At the PET-OMat-S (machine-learned potential) level, BaSrAuAg [F4̄3m] (remark: without LO-TO splitting) shows a maximum zone-center phonon frequency (no LO-TO splitting) of 103 cm⁻¹. At the r2SCAN level, YInAl2N4 [I-4] (+3% biaxial strain in the (001) plane) (remark: without LO-TO splitting) shows a maximum zone-center phonon frequency (no LO-TO splitting) of 685 cm⁻¹. According to PET-MAD-S 1.6 (machine-learned potential), CdBe₄S₄Se [R3m] (remark: without LO-TO splitting) has a maximum zone-center phonon frequency (no LO-TO splitting) of 634 cm⁻¹. According to r2SCAN+D3(BJ), YFI₂ [P6₃/mmc] ((112̄0) in-plane biaxial strain of -3%) (remark: without LO-TO splitting) has a maximum zone-center phonon frequency (no LO-TO splitting) of 320 cm⁻¹. According to r2SCAN, In₃AlSb₄ [P4̄m2] (remark: without LO-TO splitting) has a maximum zone-center phonon frequency (no LO-TO splitting) of 307 cm⁻¹. According to r2SCAN+D3(BJ), CdAt₂ [R3̄m] (at 2 GPa) (remark: without LO-TO splitting) has a maximum zone-center phonon frequency (no LO-TO splitting) of 129 cm⁻¹. At the PET-MAD-S 1.6 (machine-learned potential) level, Ac₂Lu₂Te₅S [Cm] ((010) in-plane biaxial strain of -2.4%) (remark: without LO-TO splitting) shows a maximum zone-center phonon frequency (no LO-TO splitting) of 216 cm⁻¹. According to PET-OMat-S (machine-learned potential), Ga₂Al₂AsBi₃ [P3m1] (remark: without LO-TO splitting) has a maximum zone-center phonon frequency (no LO-TO splitting) of 286 cm⁻¹.